DFT results

## clean TiN(100) versus NH2/NH-terminated amorphous Si3N4 (4.3 and 4.3 nm⁻², respectively), initial uptake of RuO4 after the inhibitor butanethiol (100 Pa; a layer with a one-molecule gap in each cell wherever it stays), under 10 Pa of precursor
transition-state theory on optB88-vdW//r²SCAN+rVV10 (no better than guessing on published processes) results
remark: r2SCAN+rVV10 missed its lab check on sticking probabilities; first steps on ideal surfaces, not a film's selectivity; one patch of a glass that a learned potential made; the limits are for a further step that takes 1 s or no time; the slab has a lower form; this approach missed its lab check on selectivity; uptake on TiN(100) is rough
lower bound of log10 of the TiN(100)-to-Si3N4 uptake-rate ratio at 350 °C: 5.0
upper limit of the base-10 logarithm of the uptake rate on TiN(100) relative to Si3N4 at 350 °C: 6.8